{"formula": "gas-phase dissociative ionization e⁻ + SnMe3Br → SnMe3⁺ + Br + 2 e⁻", "xc": "PBE0-D3(BJ)//ωB97X-D3(BJ)", "remark": "not checked against measurements", "thermochemical threshold energy at 0 K [eV]": 9.99}
{"formula": "methanol adsorbed on clean Ti(0001)", "case": "non-dissociative adsorption, θ = 0.84 nm⁻²", "xc": "r2SCAN+rVV10", "remark": "the slab's magnetism is unchecked; the slab's magnetism is probably much exaggerated; at best metastable, as a reacted form is lower in r2SCAN+rVV10; some Bader basins are ill defined", "net Bader charge on the adsorbate [e]": -0.13}
{"formula": "face-centered cubic Pt", "case": "substitutional Zr impurity (Zr_{Pt})", "xc": "PBEsol", "remark": "this method missed its lab check", "isotropic principal value of the elastic dipole (positive if it expands the crystal) [eV]": 7.2}
{"formula": "gaseous TaI3", "case": "name: tantalum triiodide", "xc": "binary-encounter-Bethe (BEB) theory on Hartree-Fock orbitals with an ωB97M-V threshold", "remark": "not checked against measurements; Hartree-Fock's electronic state may differ from DFT's; a ground state's spin is unsure", "electron-impact ionization rate coefficient (Maxwellian electrons, kT = 2 eV) [m³/s]": 1.1e-15, "electron-impact ionization rate coefficient (Maxwellian electrons, kT = 3 eV) [m³/s]": 7.5e-15, "electron-impact ionization rate coefficient (Maxwellian electrons, kT = 5 eV) [m³/s]": 4.1e-14, "electron-impact ionization rate coefficient (Maxwellian electrons, kT = 10 eV) [m³/s]": 1.8e-13}